NbMoS2Se2 (P3m1), neutral selenium vacancy (V_Se) (site 1 of 4), supercell of 36 atoms; GFN1-xTB (tight binding); electronic density of states near the Fermi level (within about 0.4 eV): 0.560 states/eV per atom
Bi2InSbTe6 (Cm), neutral tellurium antisite on the bismuth site (Te_Bi) (site 1 of 2), supercell of 30 atoms; PBE+D3(BJ); electronic density of states near the Fermi level (within about 0.4 eV): 0.243 states/eV per atom
RuIrCo (P3m1), neutral ruthenium antisite on the cobalt site (Ru_Co), supercell of 27 atoms; DFT-r2SCAN; electronic density of states near the Fermi level (within about 0.4 eV): 1.038 states/eV per atom; spin polarization around the Fermi energy: -15.01 %; largest on-site spin moment: 1.770 μB
HfZr2N3 (C2/m), oxygen substitutional on nitrogen (O_N) (site 1 of 2), 5.56% O substitution; DFT-PBEsol; electronic density of states near the Fermi level (within about 0.4 eV): 0.327 states/eV per atom